Simulation summary

| crystal | space group | case | method | remark | result |
|---|---|---|---|---|---|
| amorphous oxide of Ga and Zn in the atomic ratio 5:1 | - | O atom (bonded to 3 Ga; 3.63 Å from the defect) at interstitial H (charge +1; as a hydroxyl; nearest metals Ga at 2.3 Å, Ga at 2.4 Å, Ga at 2.7 Å, Ga at 2.9 Å and Ga at 3.1 Å) | LAK on r2SCAN geometries | such values missed their lab check; a learned potential made the glass | ¹⁷O quadrupolar coupling constant C_Q 4.38 MHz |
| NH2* → NH* + H* on Ru(10-15) precovered with 8.9 × 10¹⁴ NH cm⁻² | - | surface cell area 1.35 nm² | rev-vdW-DF2 | - | dTS(N-H), breaking bond 1.46 Å; magnitude of the imaginary vibrational wavenumber at the saddle point, slab kept rigid 1489 cm^-1; transition-state net Bader charge of the adsorbate -0.54 e; ZPVE correction to the forward barrier height -0.28 eV |
| Pca2₁ Hf0.5Zr0.5O2 with 3.12% La on cation sites and 1.56% H on anion sites | - | cell and ions relaxed to zero stress, single Zr16Hf15LaO63H SQS cell, single-domain state, 1 along the long axis, 3 along P measured from the fluorite phase | r2SCAN+rVV10 | not checked against measurements | elastic constant C11 376 GPa; elastic constant C22 391 GPa; elastic constant C33 377 GPa; elastic constant C23 129 GPa; elastic constant C13 112 GPa; elastic constant C12 148 GPa |
| baddeleyite-type hafnium dioxide | - | oxygen vacancy paired with calcium at the hafnium position, on O bonded to 3 Hf at 2.08 Å on average, magnetization 1 μB per cell at charge +1 and 0 μB per cell at charge 0 | DD-r2SCAN | one charge is never the lowest (negative U); such values missed their lab check | vertical optical emission energy, conduction band to defect, charge +1 before capture 4.06 eV |
| the reaction Ni(acac)2(g) + 6 (CH3)2NNH2(g) → Ni(s) + 3 C2H2(g) + 12 HCN(g) + 4 CO(g) + 22 H2(g) | - | acac: acetylacetonate | CCSD(T) with measured sublimation enthalpies | - | enthalpy change of the reaction at 298 K 21.45 eV |
| amorphous HfOF2 (a-HfOF2) | - | reaction Hf(C2H5)3* + F* + C2H6(g) → Hf(C2H5)4* + HF(g) at a top Hf atom (originally bonded to 6 F), 1.39 nm² surface cell | HSE06-D3(BJ)//r2SCAN+rVV10 | not checked against measurements; one site of one small amorphous model | reaction energy of the ligand's uptake 2.95 eV |
| B3 aluminium antimonide | - | oxygen at the antimony position, net charge +1, off-centre O in the optimised geometry | DFT-PBEsol | - | d(O–Al) for the 2 closest Al neighboring O or its starting site 1.75 Å; O–Al bond-stretching force constant k (2 closest Al among the neighbours of O and of its original site) 16.1 eV/Å²; O–Al distance (3rd to 4th nearest Al among the neighbors of O and of its initial site) 3.80 Å; stretching constant k(O–Al) for the 3rd–4th nearest Al among atoms neighboring O or its starting site -0.5 eV/Å² |
| hafnium zirconate | Pc | tantalum at the hafnium position paired with gallium at the hafnium position, polar orthorhombic phase, Hf and Zr in alternate (001) planes, charge -1, spin 1/2, about C1 symmetry, nucleus: Zr with 7 O at 2.03 to 2.29 Å, 3.44 Å from the atom with the most spin | PBEsol on HSE06 geometries | hardly checked against measurements for such a metal; the isotropic part is numerically unsure by about 3 MHz; the isotropic part lacks core polarization | ⁹¹Zr isotropic hyperfine coupling constant -6.01 MHz |